Calculated properties

With a fit to the RPA's screening (on r2SCAN's bands), we obtain for Al1 Cu1 Te2 in P-4m2 an inverse range of the screening of 1.18 Å⁻¹.
With a fit to the RPA's screening (on r2SCAN's bands), we obtain for Ag3 S4 Sb1 in C2 an inverse range of the screening of 1.25 Å⁻¹.
Calculations on Cu4 Dy2 K2 S9 Sc2 in C2/m with a fit to the RPA's screening (on r2SCAN's bands) yield an inverse range of the screening of 1.29 Å⁻¹.
Calculations on Ge3 O16 Ti3 Zn4 in P-1 with a fit to the RPA's screening (on r2SCAN's bands) yield an inverse range of the screening of 1.42 Å⁻¹.